Computed values

- Mo4Rh2Ir3 (C2/m): r²SCAN ⟨V_Bader⟩(Mo) 12.9 Å^3, ⟨V_Bader⟩(Rh) 14.7 Å^3, ⟨V_Bader⟩(Ir) 16.9 Å^3
- eta-carbide-type Ti3Cu3O: r²SCAN ⟨V_Bader⟩(Ti) 10.9 Å^3, ⟨V_Bader⟩(Cu) 14.9 Å^3, ⟨V_Bader⟩(O) 9.7 Å^3